First-principles data

amorphous InGaZnO4 of low density (4.75 g/cm³), O atom (bonded to 1 In, 1 Ga and 1 Zn; to 2 In, 1 Ga and 1 Zn without the defect; 3.72 Å from the defect) at an O vacancy (charge +2; the missing O was bonded to 1 In and 2 Ga; nearest metals Ga at 1.9 Å, Ga at 2.0 Å, In at 2.4 Å, Ga at 3.3 Å and Ga at 3.5 Å) by r2SCAN (remark: such values missed their lab check; a learned potential made the glass) -> C_Q(¹⁷O) 4.18 MHz, EFG asymmetry parameter η 0.61